{"compound": "barium strontium gold arsenide BaSrAuAs", "space_group": "F-43m", "method": "rSCAN", "mean atomic volume [Å^3/atom]": 30.0}